[PBEsol+DMFT] Sc2FeCuCo4C2 [I4/mmm], at 8 GPa: largest persistent d-electron local moment in the paramagnet = 0.363 μ_B, largest equal-time local magnetic moment of any d shell = 1.749 μ_B, quasiparticle mass renormalisation = 1.407
[PBEsol+DMFT] gamma-TiAl: largest persistent d-electron local moment in the paramagnet = 0.298 μ_B, largest equal-time local magnetic moment of any d shell = 1.661 μ_B, quasiparticle mass renormalisation = 1.304
[PBEsol+DMFT] WCo3Al2 [P4/mmm]: largest persistent d-electron local moment in the paramagnet = 0.156 μ_B, largest equal-time local magnetic moment of any d shell = 1.402 μ_B, quasiparticle mass renormalisation = 1.359
[PBEsol+DMFT] VReS3Te [P3m1], on the lattice of MoReS3Te: largest persistent d-electron local moment in the paramagnet = 0.470 μ_B, largest equal-time local magnetic moment of any d shell = 1.827 μ_B, quasiparticle mass renormalisation = 1.203
[PBEsol+DMFT] FeAu2Sb [I4/mmm] (remark: not the ground state): largest persistent d-electron local moment in the paramagnet = 2.537 μ_B, largest equal-time local magnetic moment of any d shell = 2.695 μ_B
[PBEsol+DMFT] ScTiFe4 [F-43m]: largest persistent d-electron local moment in the paramagnet = 0.998 μ_B, largest equal-time local magnetic moment of any d shell = 2.050 μ_B, quasiparticle mass renormalisation = 2.311
[PBEsol+DMFT] HfVS2Te2 [P-3m1], on the lattice of HfSnS2Te2: largest persistent d-electron local moment in the paramagnet = 1.628 μ_B, largest equal-time local magnetic moment of any d shell = 2.179 μ_B, quasiparticle mass renormalisation = 3.013
[PBEsol+DMFT] La2Ni2Zn [Immm]: largest persistent d-electron local moment in the paramagnet = 0.053 μ_B, largest equal-time local magnetic moment of any d shell = 1.003 μ_B, quasiparticle mass renormalisation = 1.150
[PBEsol+DMFT] Ba2CuO2F2 [I4/mmm], +5.4% shear strain between [110] and [001]: largest persistent d-electron local moment in the paramagnet = 0.779 μ_B, largest equal-time local magnetic moment of any d shell = 0.909 μ_B
[PBEsol+DMFT] CoPt2Pd [P4/mmm]: largest persistent d-electron local moment in the paramagnet = 1.457 μ_B, largest equal-time local magnetic moment of any d shell = 1.864 μ_B, quasiparticle mass renormalisation = 2.432
[PBEsol+DMFT] Rb2NaRhF6 [Fm-3m]: largest persistent d-electron local moment in the paramagnet = 0.030 μ_B, largest equal-time local magnetic moment of any d shell = 0.788 μ_B
[PBEsol+DMFT] NbVCo10 [C2/m]: largest persistent d-electron local moment in the paramagnet = 0.574 μ_B, largest equal-time local magnetic moment of any d shell = 1.894 μ_B, quasiparticle mass renormalisation = 1.845
[PBEsol+DMFT] Mo3Ge2Sn [P3m1]: largest persistent d-electron local moment in the paramagnet = 2.018 μ_B, largest equal-time local magnetic moment of any d shell = 2.685 μ_B
[PBEsol+DMFT] MnNiIrPt [Pmmm], on the lattice of VNiIrPt: largest persistent d-electron local moment in the paramagnet = 3.374 μ_B, largest equal-time local magnetic moment of any d shell = 3.592 μ_B
[PBEsol+DMFT] NiIr5 [P-6m2]: largest persistent d-electron local moment in the paramagnet = 0.191 μ_B, largest equal-time local magnetic moment of any d shell = 1.084 μ_B, quasiparticle mass renormalisation = 1.173
[PBEsol+DMFT] Ba2Ag2CoO2Se2 [I4/mmm]: largest persistent d-electron local moment in the paramagnet = 2.856 μ_B, largest equal-time local magnetic moment of any d shell = 2.893 μ_B
[PBEsol+DMFT] La2Ni2SiP [P-6m2]: largest persistent d-electron local moment in the paramagnet = 0.064 μ_B, largest equal-time local magnetic moment of any d shell = 1.011 μ_B, quasiparticle mass renormalisation = 1.172
[PBEsol+DMFT] CaMnRhP2 [I-4m2]: largest persistent d-electron local moment in the paramagnet = 0.418 μ_B, largest equal-time local magnetic moment of any d shell = 1.971 μ_B, quasiparticle mass renormalisation = 1.357
[PBEsol+DMFT] IrRhCdGa [F-43m]: largest persistent d-electron local moment in the paramagnet = 0.045 μ_B, largest equal-time local magnetic moment of any d shell = 1.135 μ_B, quasiparticle mass renormalisation = 1.067
[PBEsol+DMFT] hexagonal Mn3Ge [P63/mmc], +2.4% biaxial strain in the (11-20) plane: largest persistent d-electron local moment in the paramagnet = 3.312 μ_B, largest equal-time local magnetic moment of any d shell = 3.526 μ_B
[PBEsol+DMFT] alpha-Ti [P63/mmc]: largest persistent d-electron local moment in the paramagnet = 0.119 μ_B, largest equal-time local magnetic moment of any d shell = 1.677 μ_B, quasiparticle mass renormalisation = 1.205
[PBEsol+DMFT] Cu2HgTiS4 [I-42m]: largest persistent d-electron local moment in the paramagnet = 0.046 μ_B, largest equal-time local magnetic moment of any d shell = 1.483 μ_B
[PBEsol+DMFT] ilmenite-type NaMnCl3: largest persistent d-electron local moment in the paramagnet = 4.880 μ_B, largest equal-time local magnetic moment of any d shell = 4.892 μ_B
[PBEsol+DMFT] Hf2TiAg [P4/mmm]: largest persistent d-electron local moment in the paramagnet = 0.111 μ_B, largest equal-time local magnetic moment of any d shell = 1.622 μ_B, quasiparticle mass renormalisation = 1.048
[PBEsol+DMFT] Ni5Cd [P4/mmm]: largest persistent d-electron local moment in the paramagnet = 0.371 μ_B, largest equal-time local magnetic moment of any d shell = 1.039 μ_B, quasiparticle mass renormalisation = 2.345
[PBEsol+DMFT] ZrTi2CuN [P4/mmm]: largest persistent d-electron local moment in the paramagnet = 0.223 μ_B, largest equal-time local magnetic moment of any d shell = 1.603 μ_B, quasiparticle mass renormalisation = 1.252
[PBEsol+DMFT] MoAlB MAB phase: largest persistent d-electron local moment in the paramagnet = 0.000 μ_B, largest equal-time local magnetic moment of any d shell = 1.704 μ_B, quasiparticle mass renormalisation = 1.071
[PBEsol+DMFT] fluorite-type CoSi2: largest persistent d-electron local moment in the paramagnet = 0.000 μ_B, largest equal-time local magnetic moment of any d shell = 1.273 μ_B, quasiparticle mass renormalisation = 1.107
[PBEsol+DMFT] IrPdGe [P-62m]: largest persistent d-electron local moment in the paramagnet = 0.025 μ_B, largest equal-time local magnetic moment of any d shell = 0.753 μ_B, quasiparticle mass renormalisation = 1.019
[PBEsol+DMFT] IrRu [R-3m]: largest persistent d-electron local moment in the paramagnet = 0.115 μ_B, largest equal-time local magnetic moment of any d shell = 1.587 μ_B, quasiparticle mass renormalisation = 1.128
[PBEsol+DMFT] Ti4InO2S [P-6m2], on the lattice of Ti4InN2S: largest persistent d-electron local moment in the paramagnet = 0.251 μ_B, largest equal-time local magnetic moment of any d shell = 1.622 μ_B, quasiparticle mass renormalisation = 1.312
[PBEsol+DMFT] CaPd2SiAs [I4mm]: largest persistent d-electron local moment in the paramagnet = 0.010 μ_B, largest equal-time local magnetic moment of any d shell = 0.698 μ_B, quasiparticle mass renormalisation = 1.015